First-principles data

When CsRbTl2Hg2S4 [P2] (+1% biaxial strain in the (001) plane, other dimensions held) is calculated with DFT-PBEsol, the calculated band gap is 1.40 eV.

We ran GLLB-SC on ZnMgGe₂As₄ [I4̄, tetragonal] and found that its mean electron effective mass is 0.06 m_e.

When SrMg2Se3 [Immm] is calculated with SG4, the hole mass (harmonic mean over directions) is 0.336 m_e, the shear modulus (Hill average) is 28.91 GPa, the Young's modulus (Hill average) is 73.95 GPa, the Poisson's ratio (Hill average) is 0.279 and the longitudinal speed of sound in a polycrystal is 4.626 km/s.

We ran DFT (LDA) on Sc4LiCu [Cmmm] and found that its density of states within about 0.2 eV of the Fermi level is 1.780 states/eV per atom.